HSE06 at r²SCAN's lattice predicts that an O_Si center in Si-I (charge state 0, C_2v symmetry) has an average O–Si bond length (2 bonds of the defect O, 64-site supercell, single k-point) of 1.692 Å.